the reaction cyclo[CH2CHCHCHCHCHCHCH]* + O* → cyclo[CCHCH2CHCHCHCHCH]* + OH* on Rh(100)
functional: harmonic transition-state theory on RPBE//rev-vdW-DF2
log10 of the forward rate constant in s⁻¹ (200 °C, per site at unit coverages): 2.4
log10 of the forward rate constant in s⁻¹ (300 °C, per site at unit coverages): 4.1
log10 of the forward rate constant in s⁻¹ (400 °C, per site at unit coverages): 5.3
log10 of the backward rate constant in s⁻¹ (300 °C, per site at unit coverages): 5.9